α-cristobalite SiO2(101) with 4.9 single silanols per nm², C atom (in C2H8HfInO3; bonded to 3 H and In; one of 2 alike) of the adsorbed product of the step Hf-O-H* + InMe3 → Hf-O-InMe2* + CH4 (earlier: HfCl4 binds at O-H and loses Cl as HCl, then H2O replaces the grafted group's Cl with OH, releasing HCl (three times)), coverage 0.61 per nm² by HSE06 ΔSCF on r²SCAN+rVV10 geometries (remark: its lab check passed, but had no case like this; the product may have lower forms) => core-level C 1s binding energy (from the vacuum level of the adsorbate-free surface, calibrated to one measured line) 289.45 eV
bare Ru(0001) slab, C atom (in C5H4; bonded to H and 2 C, and to Ru of the surface; C-C 1.41 to 1.47 Å, C-surface Ru 2.46 Å; one of 2 alike) of the adsorbed product of the step C5H5* → C5H4* + H* (earlier: Cp is adsorbed alone), at a coverage of 0.99/nm² by RPBE ΔSCF on r²SCAN+rVV10 geometries (remark: its lab check passed, but had no case like this; the product may have lower forms) => core-level C 1s binding energy (from the Fermi level, calibrated to one measured line) 284.08 eV
clean Si(100)-p(2×2) with buckled dimers, C atom (in CH3Cl2Si; bonded to 3 H and Si) of reacted SiMeCl3 (split into CH3Cl2Si (on Si) and Cl (on Si)), at a coverage of 0.85/nm² by r²SCAN ΔSCF on r²SCAN+rVV10 geometries (remark: its lab check passed, but had no case like this; other products may be lower) => core-level C 1s binding energy (from the vacuum level of the adsorbate-free surface, calibrated to one measured line) 289.43 eV